{"compound": "InHf4B2P", "space_group": "P-6m2, #187", "system": "on the lattice of Nb4InB2P", "method": "r2SCAN+D3(BJ)+SOC", "density of states within about 0.2 eV of the Fermi level [states/eV per atom]": 0.424}
{"compound": "Cu5Al", "space_group": "Cmmm", "system": "on the lattice of Ni5Al", "method": "r2SCAN meta-GGA", "density of states within about 0.2 eV of the Fermi level [states/eV per atom]": 0.272}
{"compound": "PbMoY", "space_group": "P4/nmm, #129", "method": "DFT-LDA", "density of states within about 0.2 eV of the Fermi level [states/eV per atom]": 0.999}
{"compound": "Ni2CoFe", "space_group": "P4/mmm, #123", "system": "-1% biaxial strain in the (001) plane", "method": "HISS", "remark": "doubtful: it relaxed to a cell whose proportions differ from the given one's by over 8%", "density of states within about 0.2 eV of the Fermi level [states/eV per atom]": 0.321, "spin polarisation near the Fermi level [%]": -54.24, "largest spin moment on one atom [μB]": 3.431, "energy relative to the unstrained cell [meV/atom]": 0.867, "mean in-plane stress, positive in tension [GPa]": -1.320}
{"compound": "AuCu", "space_group": "P-3m1, #164", "system": "on the lattice of PtAu", "method": "HSE06 hybrid DFT", "density of states within about 0.2 eV of the Fermi level [states/eV per atom]": 0.252, "mean Fermi velocity [10⁵ m/s]": 13.32}
{"compound": "Zr4MgSiC2", "space_group": "P-6m2", "method": "r2SCAN meta-GGA", "density of states within about 0.2 eV of the Fermi level [states/eV per atom]": 0.531}
{"compound": "β-AlLi", "system": "+2.25% biaxial strain in the (110) plane", "method": "DFT (PBEsol)", "density of states within about 0.2 eV of the Fermi level [states/eV per atom]": 0.199, "mean Fermi velocity [10⁵ m/s]": 5.569, "Drude plasma energy (mean over directions) [eV]": 3.175, "resistivity times mean free path, ρλ (mean over directions) [10⁻¹⁶ Ω m²]": 30.52, "energy relative to the unstrained cell [meV/atom]": 5.652, "mean in-plane stress, positive in tension [GPa]": 2.559}
{"compound": "Ti2C", "space_group": "P-3m1, #164", "method": "LAK", "density of states within about 0.2 eV of the Fermi level [states/eV per atom]": 0.725, "mean Fermi velocity [10⁵ m/s]": 2.751, "energy relative to the Fd-3m structure [meV/atom]": 38.86}
{"compound": "Al2Pd2MgBa", "space_group": "P-3m1, #164", "method": "r2SCAN+SOC", "density of states within about 0.2 eV of the Fermi level [states/eV per atom]": 0.554}
{"compound": "delafossite CoPtO2", "system": "at 5 GPa", "method": "HSE06 hybrid DFT", "density of states within about 0.2 eV of the Fermi level [states/eV per atom]": 0.062}
{"compound": "AuTi2B2", "space_group": "Cmmm, #65", "method": "DFT-LDA", "density of states within about 0.2 eV of the Fermi level [states/eV per atom]": 0.400}
{"compound": "HfZnNiAl", "space_group": "F-43m", "method": "DFT (PBEsol)", "density of states within about 0.2 eV of the Fermi level [states/eV per atom]": 0.369, "mean Fermi velocity [10⁵ m/s]": 6.043, "shear modulus (Hill average) [GPa]": 48.97, "Young's modulus (Hill average) [GPa]": 132.2, "elastic constant C11 [GPa]": 185.9, "elastic constant C12 [GPa]": 126.6}
{"compound": "Al2ZnMgSr", "space_group": "I-4m2, #119", "method": "WC", "density of states within about 0.2 eV of the Fermi level [states/eV per atom]": 0.454}
{"compound": "In4NP2Sb", "space_group": "P-4m2, #115", "method": "HSE03", "density of states within about 0.2 eV of the Fermi level [states/eV per atom]": 0.084, "shear modulus (Hill average) [GPa]": 31.64, "Young's modulus (Hill average) [GPa]": 82.55, "elastic constant C11 [GPa]": 123.7, "elastic constant C12 [GPa]": 38.77, "elastic constant C13 [GPa]": 55.49}
{"compound": "Ti3Si", "space_group": "Pm-3n", "system": "on the lattice of V3Si", "method": "DFT-LDA", "density of states within about 0.2 eV of the Fermi level [states/eV per atom]": 1.139}
{"compound": "TiWSiGe3", "space_group": "Amm2, #38", "method": "MS-B86bl", "density of states within about 0.2 eV of the Fermi level [states/eV per atom]": 0.366}
{"compound": "Ta2Nb2CN3", "space_group": "P3m1, #156", "method": "DFT (PBEsol)", "density of states within about 0.2 eV of the Fermi level [states/eV per atom]": 0.518, "shear modulus (Hill average) [GPa]": 210.4, "Young's modulus (Hill average) [GPa]": 520.9, "elastic constant C11 [GPa]": 557.6, "elastic constant C12 [GPa]": 220.9, "elastic constant C13 [GPa]": 164.7}
{"compound": "CaRh2B2", "space_group": "Fddd", "method": "r2SCAN meta-GGA", "density of states within about 0.2 eV of the Fermi level [states/eV per atom]": 0.180}
{"compound": "SnPtBa", "space_group": "P-6m2, #187", "method": "HSE06 hybrid DFT", "density of states within about 0.2 eV of the Fermi level [states/eV per atom]": 0.757, "mean Fermi velocity [10⁵ m/s]": 4.713}
{"compound": "ZnRuCa2O6", "space_group": "I4/m, #87", "system": "on the lattice of Sr2RuZnO6", "method": "PBEsol+SOC", "density of states within about 0.2 eV of the Fermi level [states/eV per atom]": 0.422, "largest spin moment on one atom [μB]": 1.264, "largest orbital moment on one atom, in size [μB]": 0.048}
{"compound": "SnVS4", "space_group": "R3m", "method": "r2SCAN+D3(BJ)", "density of states within about 0.2 eV of the Fermi level [states/eV per atom]": 0.187, "spin polarisation near the Fermi level [%]": 59.01, "largest spin moment on one atom [μB]": 1.162}
{"compound": "TiScBa2O6", "space_group": "Fm-3m, #225", "method": "DFT (PBEsol)", "density of states within about 0.2 eV of the Fermi level [states/eV per atom]": 0.684, "shear modulus (Hill average) [GPa]": 83.66, "Young's modulus (Hill average) [GPa]": 211.9, "elastic constant C11 [GPa]": 277.4, "elastic constant C12 [GPa]": 88.31, "elastic constant C44 [GPa]": 77.10}
{"compound": "SnInAu2Sb2", "space_group": "R3m, #160", "method": "rev-vdW-DF2", "density of states within about 0.2 eV of the Fermi level [states/eV per atom]": 0.438}
{"compound": "PtTe", "space_group": "R-3m, #166", "method": "LDA (VWN)", "density of states within about 0.2 eV of the Fermi level [states/eV per atom]": 0.469, "mean Fermi velocity [10⁵ m/s]": 7.905}
{"compound": "Mo5Ta", "space_group": "Cmmm, #65", "system": "at 10 GPa", "method": "HSE06 hybrid DFT", "density of states within about 0.2 eV of the Fermi level [states/eV per atom]": 0.412}
{"compound": "NiRh3Ca2", "space_group": "R-3m, #166", "method": "MGGAC", "density of states within about 0.2 eV of the Fermi level [states/eV per atom]": 0.747}
{"compound": "Ir2WSi2", "space_group": "P-3m1, #164", "method": "WC", "density of states within about 0.2 eV of the Fermi level [states/eV per atom]": 0.722}
{"compound": "LiZn2GaMg", "space_group": "I-4m2", "method": "r2SCAN meta-GGA", "density of states within about 0.2 eV of the Fermi level [states/eV per atom]": 0.444}
{"compound": "Au2CuAsSe4", "space_group": "I-42m, #121", "method": "r2SCAN meta-GGA", "density of states within about 0.2 eV of the Fermi level [states/eV per atom]": 0.451}
{"compound": "PdIr2Ge3", "space_group": "P4/mmm, #123", "method": "r2SCAN+SOC", "density of states within about 0.2 eV of the Fermi level [states/eV per atom]": 0.630}
{"compound": "Ni2YSi2", "space_group": "I4/mmm, #139", "method": "r2SCAN+rVV10", "density of states within about 0.2 eV of the Fermi level [states/eV per atom]": 0.584}
{"compound": "PdTiGe", "space_group": "P-62m, #189", "method": "DFT (PBEsol)", "density of states within about 0.2 eV of the Fermi level [states/eV per atom]": 0.540}